Calculated properties

Q: What does r²SCAN give for amorphous Al34Hf33Si33 oxide (remark: a learned potential made the glass)?
A: The static dielectric constant ε0 is 9.60.

Q: What does r²SCAN with HSE06's shift give for melt-quenched amorphous Zr28.8La5.5O65.8 (remark: a learned potential made the glass)?
A: The calculated optical band gap (Tauc) is 5.19 eV and the refractive index at 633 nm is 2.162.

Task: estimate the r²SCAN result for melt-quenched amorphous Zn23.5Sn10.3Si7.4O58.8 (remark: a learned potential made the glass).
Answer: static dielectric constant ε0 11.8

Q: What does r²SCAN+D3 give for melt-quenched amorphous germanium-arsenic-selenium (6 at.% Ge, 40 at.% As and 54 at.% Se) (remark: a learned potential made the glass)?
A: The formation energy per atom is -0.0470 eV atom⁻¹.

Task: estimate the r²SCAN result for melt-quenched amorphous Al29.9Hf8.4O61.7 (remark: a learned potential made the glass).
Answer: static dielectric constant ε0 11.1

Q: What does r²SCAN+rVV10 give for melt-quenched amorphous Si21.4Sr9Al7.1O62.5 (remark: a learned potential made the glass)?
A: The density is 2.971 g/cc, the Young's modulus is 66.4 GPa, the avg. CN of cations is 4.71, the avg. bond length is 2.007 Å and the formation energy per atom is -3.14 eV atom⁻¹.

Task: estimate the r²SCAN result for amorphous cobalt-boron (68 at.% Co and 32 at.% B) (remark: a learned potential made the glass).
Answer: density 8.026 g/cc, average number of nearest neighbors per atom 11.9, avg. bond length 2.334 Å and formation energy per atom -0.0226 eV atom⁻¹

Task: estimate the r²SCAN+rVV10 result for amorphous N46Si45C9 at 3.097 g/cm³ (remark: a learned potential made the glass).
Answer: Young's modulus 300 GPa, avg. bond length 1.793 Å, formation energy per atom -0.833 eV atom⁻¹ and hydrostatic pressure P -3.7 GPa

Task: estimate the r²SCAN with HSE06's shift result for amorphous Y71Si29 oxide (remark: a learned potential made the glass).
Answer: calculated optical band gap (Tauc) 5.78 eV and refractive index at 633 nm 1.871

Q: What does r²SCAN with HSE06's shift give for melt-quenched amorphous germanium-sulfur (37 at.% Ge and 63 at.% S) (remark: a learned potential made the glass)?
A: The refractive index at 1550 nm is 2.244.

Q: What does r²SCAN with HSE06's shift give for melt-quenched amorphous Hf24.9Zr6.3Al4.3Y3.9O32.1N28.5 (remark: a learned potential made the glass)?
A: The calculated optical band gap (Tauc) is 3.36 eV and the refractive index at 633 nm is 2.408.

Q: What does r²SCAN+rVV10 give for melt-quenched amorphous Ta20.6Ti7.7Sr2.5O69.3 (remark: a learned potential made the glass)?
A: The density is 6.599 g/cc, the Young's modulus is 84.1 GPa, the avg. CN of cations is 5.79, the avg. bond length is 2.033 Å and the formation energy per atom is -3.12 eV atom⁻¹.

Q: What does r²SCAN give for melt-quenched amorphous Si20.7Ca13.2Y7.4O44.6N14.1 (remark: a learned potential made the glass)?
A: The static dielectric constant ε0 is 11.9.

Task: estimate the r²SCAN result for melt-quenched amorphous Ti17.5Al10.5Hf7O64.9 (remark: a learned potential made the glass).
Answer: static dielectric constant ε0 19.7

Task: estimate the r²SCAN with HSE06's shift result for melt-quenched amorphous germanium-tellurium-selenium (33 at.% Ge, 40 at.% Te and 27 at.% Se) (remark: a learned potential made the glass; this method failed a lab check: Tauc gap, between like materials).
Answer: calculated optical band gap (Tauc) 0.770 eV

Q: What does r²SCAN+rVV10 give for melt-quenched amorphous germanium-silicon-tellurium (29 at.% Ge, 19 at.% Si and 52 at.% Te) (remark: a learned potential made the glass)?
A: The density is 4.905 g/cc, the Young's modulus is 26.7 GPa, the average number of nearest neighbors per atom is 2.92, the avg. bond length is 2.592 Å and the formation energy per atom is 0.0624 eV atom⁻¹.

Task: estimate the r²SCAN result for melt-quenched amorphous La20.8Al10Si7.7O61.5 (remark: a learned potential made the glass).
Answer: formation energy per atom -3.425 eV atom⁻¹

Task: estimate the HSE06 result for melt-quenched amorphous germanium-antimony-tellurium (20 at.% Ge, 19 at.% Sb and 61 at.% Te) (remark: a learned potential made the glass).
Answer: calculated electronic gap not counting tail states 1.28 eV

Q: What does r²SCAN give for melt-quenched amorphous Zr12.6Hf12.3Al10.2O65 (remark: a learned potential made the glass)?
A: The static dielectric constant ε0 is 18.8.

Task: estimate the r²SCAN with HSE06's shift result for amorphous Hf79Al21 oxide (remark: a learned potential made the glass).
Answer: calculated optical band gap (Tauc) 5.57 eV and refractive index at 633 nm 2.021

Task: estimate the r²SCAN result for melt-quenched amorphous Al22.6Si15.3Ti2.4O40.6N19.1 (remark: a learned potential made the glass).
Answer: formation energy per atom -2.385 eV atom⁻¹

Task: estimate the r²SCAN+rVV10 result for melt-quenched amorphous Ti19.5Sr16.1Ta2.7O61.8 (remark: a learned potential made the glass).
Answer: density 4.458 g/cc, Young's modulus 75.9 GPa, avg. CN of cations 6.12, avg. bond length 2.259 Å and formation energy per atom -3.36 eV atom⁻¹

Task: estimate the r²SCAN result for amorphous La75Zr19Al6 oxynitride with 46% N (remark: a learned potential made the glass).
Answer: static dielectric constant ε0 27.6

Task: estimate the r²SCAN result for melt-quenched amorphous Si24.9Ca10.4Al1.9O62.9 (remark: a learned potential made the glass).
Answer: static dielectric constant ε0 6.44

Q: What does r²SCAN with HSE06's shift give for melt-quenched amorphous Zn35.8In11.3O52.8 (remark: a learned potential made the glass)?
A: The refractive index at 633 nm is 2.184.

Task: estimate the r²SCAN+rVV10 result for melt-quenched amorphous In20.8Sn9.3Zn5.4Si3.1O61.4 (remark: a learned potential made the glass).
Answer: density 6.327 g/cc, Young's modulus 111 GPa, avg. CN of cations 5.37, avg. bond length 2.085 Å and formation energy per atom -1.86 eV atom⁻¹

Q: What does r²SCAN with HSE06's shift give for melt-quenched amorphous Sn11In10.6Al9.5Ga6.8O62.2 (remark: a learned potential made the glass)?
A: The refractive index at 633 nm is 1.951.

Q: What does r²SCAN+rVV10 give for melt-quenched amorphous Al29.4Zr10.9O47.8N12 (remark: a learned potential made the glass)?
A: The density is 3.974 g/cc, the Young's modulus is 163 GPa, the avg. CN of cations is 4.95, the avg. bond length is 1.938 Å and the formation energy per atom is -2.92 eV atom⁻¹.

Task: estimate the r²SCAN with HSE06's shift result for melt-quenched amorphous Hf19Sc9.3La8.9O57.8N5 (remark: a learned potential made the glass).
Answer: calculated optical band gap (Tauc) 4.29 eV and refractive index at 633 nm 2.135

Task: estimate the r²SCAN with HSE06's shift result for melt-quenched amorphous Hf21.8Ba5.3Zr5.3Si2.8O64.9 (remark: a learned potential made the glass).
Answer: calculated optical band gap (Tauc) 5.44 eV and refractive index at 633 nm 1.976

Task: estimate the r²SCAN result for amorphous La46Hf21Y18Si15 oxide (remark: a learned potential made the glass).
Answer: static dielectric constant ε0 19.5

Q: What does HSE06 give for melt-quenched amorphous arsenic-antimony-selenium (24 at.% As, 10 at.% Sb and 66 at.% Se) (remark: a learned potential made the glass)?
A: The calculated electronic gap not counting tail states is 2.08 eV.